Calculated properties

tetragonal KMg4N3 (potassium magnesium nitride) in P4/mmm, No. 123
functional: DFT (r2SCAN)
calculated smallest direct band-gap energy Eg,dir: 2.06 eV

monoclinic vanadium dioxide in C2/m, No. 12
functional: DFT-PBE
calculated smallest direct band-gap energy Eg,dir: 0.30 eV

BaCu2ThTe4 in C2/m
functional: HSEsol
calculated smallest direct band-gap energy Eg,dir: 1.62 eV
mass density: 6.34 g/cm³
formation energy with respect to competing phases: 46 meV/atom

hexagonal CsBiF4 (cesium bismuth fluoride) in P63/mmc, No. 194
functional: hybrid DFT (HSE06)
calculated smallest direct band-gap energy Eg,dir: 6.19 eV
mass density: 5.75 g/cm³